{"formula": "wurtzite AlN with B on 16.7% of the cation sites, with the dopants filling whole columns along c", "case": "stress-free, Al40B8N48 cell, uniform polarization reversal through the layered hexagonal structure", "xc": "DFT (r2SCAN)", "spontaneous polarization (half the charge switched along c) [μC/cm²]": 140.9}
{"formula": "reaction cyclo[CH(SiI3)CHCHCHCH]* → cyclo[CH(SiI2)CHCHCHCH]* + I* on Si-terminated hexagonal MoSi2(10-11)", "xc": "harmonic transition-state theory on optB88-vdW//rev-vdW-DF2", "remark": "the same calculation in rev-vdW-DF2 missed its lab check on barriers", "log10 of the forward rate constant in s⁻¹ (200 °C)": 6.5, "log10 of the forward rate constant in s⁻¹ (300 °C)": 7.6, "log10 of the forward rate constant in s⁻¹ (400 °C)": 8.4, "log10 of the reaction probability per collision from the gas (300 °C)": 0.0}